Computed values

InGa3Al2N6 in P3m1 | PET-OMAD-S (machine-learned potential) | elastic tensor component C44 75.57 GPa
In₆AlSb₇ in I4̄m2 | PET-OMAD-S (machine-learned potential) | elastic tensor component C44 28.96 GPa | Voigt-Reuss-Hill Poisson ratio ν_VRH 0.293 | Vickers hardness (empirical model) 3.252 GPa | vL (polycrystal) 3.657 km s⁻¹ | aggregate shear-wave velocity VS 1.977 km s⁻¹ | Debye temperature from elastic constants 203.2 K